Simulation summary

[DFT-LDA] SnSiGe4N8 (Pm): mixing energy relative to SnSi5N8 and SnGe5N8 in the Pm structure = 15.79 meV per atom